fluorinated monoclinic HfO2(001), with 7.6 bridging F per nm², C atom (bonded to H, N and C; one of 2 alike) of intact adsorbed pyridine, coverage 0.95 per nm² by PBEsol ΔSCF on r²SCAN+rVV10 geometries (remark: its lab check passed, but had no case like this; one of several forms of this termination; the surface is metastable, as it has a lower form) → binding energy E_b of the carbon 1s level with respect to the vacuum level of the surface without adsorbates (calibrated to one measured line) 291.71 eV
isolated Ru adatom at the A-type step (square microfacet) of Ru(0001), with every third edge site occupied by Cu by transition-state theory on PBEsol (remark: the same calculation in r2SCAN+rVV10 missed its lab check on barriers; a lower route may have been missed; the added element's arrangement is assumed; the prefactor is assumed, and may be tenfold off) → single-path rate of adatom descent at the step via atomic exchange at 25 °C 3400 s⁻¹, single-path rate of adatom descent at the step via atomic exchange at 100 °C 220000 s⁻¹, single-path rate of adatom descent at the step via atomic exchange at 250 °C 2.5e+07 s⁻¹, single-path rate of adatom descent at the step via atomic exchange at 400 °C 3.5e+08 s⁻¹
α-cristobalite SiO2(101) surface with 4.9 single silanol groups per nm², C atom (in C7H9O3Ru; bonded to 3 C and Ru) of the adsorbed product of the step O-Ru(EtCp)* + O3 → O-Ru(EtCpO3)* (earlier: Ru(EtCp)(dmpd) binds at O-H and loses dmpd as Hdmpd; dmpd = 2,4-dimethylpentadienyl), coverage 0.61 per nm² by HSE06 ΔSCF on r²SCAN+rVV10 geometries (remark: its lab check passed, but had no case like this; the product may have lower forms) → binding energy E_b of the carbon 1s level with respect to the vacuum level of the surface without adsorbates (calibrated to one measured line) 290.32 eV
HZO (HfZrO4) in Pc, F_O–Si_Hf pair, polar orthorhombic phase, Hf and Zr in alternate (001) planes, charge 0, spin 1/2, on the O site with 2 Hf and 1 Zr at a mean 2.11 Å, about C1 symmetry, nucleus: Zr with 7 O at 2.10 to 2.29 Å, 3.3 Å from the atom with the most spin by HSE06 (remark: this charge is never the stable one; the isotropic part is numerically unsure by about 3 MHz; the isotropic part lacks core polarization) → isotropic hyperfine parameter a for zirconium-91 -6.41 MHz
uncoated NiAl(110) substrate, ordered monolayer of the thiol C18H38S (R-SH → RS* + ½ H2, R = octadecyl), 4.33 molecules per nm², 1 per cell by optB88-vdW on rev-vdW-DF2 geometries (remark: not checked against measurements; noisy by about 0.05 eV) → work function of the surface without the monolayer 4.92 eV
niobium diboride (NbB2) in P6/mmm, indium diffusing by the vacancy mechanism, on Nb's site, paired with a vacancy of Nb by r2SCAN → Bader charge on In at the saddle point 0.92 e, m_In at the TS 0 Bohr magnetons, defect relaxation volume in the saddle-point configuration 7.6 Å3, minimum In-B distance at the transition state 2.34 angstrom, minimum In-Nb distance at the transition state 2.58 angstrom
reaction Ir(C2H4)2(Cp)* → Ir(C2H4)(Cp)* + C2H4* on Ir(100) by harmonic transition-state theory on r²SCAN+rVV10//rev-vdW-DF2 (remark: the same calculation in rev-vdW-DF2 missed its lab check on barriers) → log10 of the rate constant of the forward reaction in s⁻¹ at 200 °C -2.3, log10 of the rate constant of the forward reaction in s⁻¹ at 300 °C 0.7, log10 of the rate constant of the forward reaction in s⁻¹ at 400 °C 2.9, log₁₀ of the surface reaction probability per collision from the gas phase at 300 °C -0.1
uncoated GaN(10-10) substrate, ordered monolayer of the phosphonic acid C6H6F9O3P (R-PO(OH)2 → RPO3H* + H*, R = 1H,1H,2H,2H-perfluorohexyl, H* on a surface anion) by optB88-vdW on rev-vdW-DF2 geometries (remark: this kind of calculation missed its lab check; at one density or more, protons moved, so the layer isn't quite the equation's product) → most stable coverage by energy per molecule (among 2.03, 2.43 and 3.04) 2.03 molecules/nm²
Al7BN8 in Cm, Mo_i, an ordered alloy by DD-RSH-CAM (remark: a lower state may be missing; less sure for a partly filled d or f shell; a charge may not be stable; the carriers may be the host's own; this method missed its lab check) → trap level E_t − E_v (2-/-) 5.07 eV, trap depth E_c − E_t (2-/-) 0.82 eV, trap level E_t − E_v (3-/2-) 5.26 eV, trap depth E_c − E_t (3-/2-) 0.63 eV
Pt at the Σ17 (530)[001] symmetric tilt grain boundary in bcc Mo, substituting for Mo 1.9 Å from the boundary plane, one solute atom per 0.87 nm² by r2SCAN (remark: this method missed its lab check) → impurity segregation energy with respect to the substitutional position in bulk Mo (negative = attractive) -0.93 eV
Rh adatom on P-precovered Rh(111) (6.0 P/nm²), 1.01 nm² cell by optB88-vdW//rev-vdW-DF2 (remark: the same calculation in rev-vdW-DF2 missed its lab check on clean surfaces; the surface itself rearranges) → ΔE_form vs. Rh(s) 0.19 eV, coverage-induced change in adsorption energy from the clean surface (positive if weaker) -1.28 eV
clean Si(001)-(2×1) surface, band of the twist of SiH2 bonded to Cl and Ge (one mode per cell) at the reacting site after the step SiH3Cl(g) → SiH2Cl* + H* (at the two atoms of one dimer (bare Si and bare Ge)), 2.4 nm² cell by rev-vdW-DF2 (remark: the product may have lower forms) → harmonic wavenumber 648 cm⁻¹
combined e⁻ and H⁺ addition to [TiOCl2(OH)2(H2O)]²⁻ forming [TiCl2(OH)3(H2O)]²⁻ in aqueous solution by PBE0-D3(BJ)/SMD//B3LYP-D4 with 12 explicit outer waters (remark: the method's mean absolute error on like measurements is 0.19 V; a species often fell apart among outer waters) → standard half-cell reduction potential versus SHE -0.33 V
OH-terminated amorphous Al2O3 (7.2 OH nm⁻²), Hf atom (bonded to 4 N, and to O of the surface) of intact adsorbed Hf(NEt2)4, coverage 0.45 per nm² by r²SCAN ΔSCF on r²SCAN+rVV10 geometries (remark: not checked against measurements; one small patch, and a learned potential made the glass; the surface is metastable, as it has a lower form; at best metastable, as a reacted form is lower; less sure for a transition metal in a compound) → core-level Hf 4f7/2 binding-energy shift (relative to Hf bonded to 4 N in gaseous Hf(NEt2)4) -0.52 eV, initial-state part of the Hf 4f7/2 shift (relative to Hf bonded to 4 N in gaseous Hf(NEt2)4) 0.05 eV, final-state (screening) part of the Hf 4f7/2 shift (relative to Hf bonded to 4 N in gaseous Hf(NEt2)4) -0.57 eV
CH2CH* → C2H2* + H* on Al/Cu-terminated θ-CuAl2(101) by r²SCAN+rVV10//rev-vdW-DF2 (remark: the same calculation in rev-vdW-DF2 missed its lab check) → intrinsic activation energy of the surface step, from the adsorbed reactant 1.20 eV
clean (110)-oriented AlAs surface, reaction Zn(C2H5)2(g) → ZnC2H5* + C2H5* (dissociative adsorption; ZnC2H5 goes to the As atom and C2H5 to the Al atom) at two bonded surface atoms (bare Al and bare As), 1.36 nm² cell by HSE06-D3(BJ)//r²SCAN+rVV10 (remark: its k-points omit Γ, so the gap may be too wide) → calculated thin-slab E_g including surface states prior to reaction 2.20 eV, pre-reaction HOMO level of the slab relative to E_vac -6.00 eV, vacuum-aligned lowest empty level of the slab before the surface reaction -3.80 eV, calculated energy gap of the thin slab including surface states with the products bound to the surface 2.23 eV
beta-silicon nitride, C_N–Va_N pair, on the N site with 3 Si neighbours at a mean 1.73 Å and the N site with 3 Si neighbours at a mean 1.74 Å, net spin 0 μB at charge +2 and 1 μB at charge +1, in a metastable form at charge +1 by HSE06 (remark: one charge is never the lowest (negative U); such barriers missed their lab check, and real ones can be far lower) → Marcus barrier for electron capture in charge state +2 0.78 eV, classical barrier for hole capture at charge state +1 (configuration-coordinate diagram) 0.01 eV, E_b (Marcus), hole capture, q = +1 0.02 eV
rutile SnO2 in P42/mnm, Cu on Sn's site, charge 0, spin 3/2, about C2v symmetry, nucleus: Sn with 6 O at 2.05 to 2.08 Å, 3.58 Å from the atom with the most spin, mean of 2 alike by r²SCAN on HSE06 geometries (remark: the ground state is unsure) → atomic spin population (Voronoi partitioning) 0.001 electrons
amorphous In-Ga-Zn-O (In:Ga:Zn = 3:1:1), In atom (bonded to 4 O and 1 H; to 6 O without the defect; 1.86 Å from the defect) at interstitial H (charge -1; as H on metal; nearest metals Zn at 1.6 Å, In at 1.9 Å, In at 3.0 Å, In at 3.4 Å and In at 3.5 Å) by LAK on r²SCAN geometries (remark: such values missed their lab check, which had only other elements; a learned potential made the glass; usually not the lowest form at this charge) → ¹¹⁵In quadrupole coupling C_Q (eQV_zz/h) 271 MHz
monoclinic ZrO2 in P21/c, F on O's site next to La on Zr's site, charge +1, spin 1/2, on the O site with 3 Zr at a mean 2.09 Å, about C1 symmetry, nucleus: O with 3 Zr at 2.15 to 2.25 Å and 1 La at 2.40 Å, 4.48 Å from the atom with the most spin by DD-PBE0 on HSE06 geometries (remark: a lower, rearranged state exists) → isotropic part of the ¹⁷O hyperfine tensor -3.10 MHz, electron–nuclear dipolar coupling constant T for ¹⁷O (A∥ = A_iso + 2T) -2.14 MHz, electric quadrupole interaction constant eQV_zz/h of O-17 0.91 MHz, atomic spin population (Voronoi partitioning) 0.012 electrons
bare In0.5Ga0.5As (110) substrate, F atom (bonded to Ga of the surface) of reacted ClF3 (split into Cl (on As and In), F (on Ga), F (on In) and F (on Ga and In)), coverage 0.69 per nm² by PBEsol ΔSCF on r²SCAN+rVV10 geometries (remark: not checked against measurements; the alloy is an ordered stand-in; other products may be lower) → F 1s chemical shift referenced to gas-phase ClF3, mean of 3 F bonded to Cl -4.81 eV
amorphous In-Ga-Zn-O (In:Ga:Zn = 1:1:2), O atom (bonded to 4 In; 2.95 Å from the defect) at an O vacancy with one H 4.3 Å away (charge -1; as H on metal; the missing O was bonded to 2 In and 2 Zn; the metals nearest to the vacant site are In at 1.7 Å, Zn at 1.9 Å, Zn at 2.0 Å, Zn at 2.6 Å and Zn at 3.3 Å) by HSE06 on r²SCAN geometries (remark: such values missed their lab check; a learned potential made the glass; it may ionize in a larger cell; metals trap two of the electrons, and in HSE06 such forms are almost never as stable as charge +1; includes a lasting rearrangement of the glass; the sign means little, as η is near 1) → ¹⁷O QCC (C_Q) -1.72 MHz
the gas-phase ligand exchange TaBr5 + GeH4 → TaHBr4 + GeH3Br by ωB97X-D3(BJ) → reaction entropy change ΔS at 298 K and a pressure of 1 bar 29.7 J/(mol K), ΔZPVE from reactants to products 3.7 kJ/mol
pristine hexagonal La2O3(0001), Si atom (bonded to 3 C and Cl) of intact adsorbed SiMe3Cl, coverage 0.83 per nm² by r²SCAN ΔSCF on r²SCAN+rVV10 geometries (remark: not checked against measurements; at best metastable, as a reacted form is lower) → initial-state effect on the Si 2p3/2 CLBE shift, referenced to Si bonded to 3 C and Cl in SiMe3Cl vapor 0.54 eV
indium gallium oxide (amorphous, 2 In per 1 Ga), Ga atom (with a share of the trapped electrons; neighbours O at 1.90, 1.97 and 2.02 Å; nearest metal In at 3.17 Å; 1.74 Å from the defect) at an O vacancy (charge 0; the missing O was bonded to 1 In and 2 Ga; nearest metals Ga at 1.7 Å, Ga at 2.0 Å, In at 2.4 Å, In at 2.9 Å and Ga at 3.7 Å) by r2SCAN (remark: not checked against measurements; a learned potential made the glass; it may ionize in a larger cell; with the core hole its sign may differ) → initial-state Ga 1s core-level shift (CLS) from the mean Ga binding energy in the defect-free film 0.12 eV, initial-state Ga 1s core-level binding energy shift relative to the same atom in the defect-free structure -0.06 eV